Simulation summary

We ran BEEF-vdW on Mg₂NiS₄ (space group Imma) and found that its formation energy is -0.8 eV/atom.
When BaCa₃S₄ (space group P4/mmm) is calculated with RS-DDH, the calculated band gap is 3.4 eV.
When Ba₂HFBr₂ (space group P4̄m2) is calculated with DFT-LDA, the mean electron effective mass is 0.51 m_e.
When K2SrBe2F8 (space group R-3m) is calculated with r²SCAN0, the calculated smallest direct gap is 10.86 eV.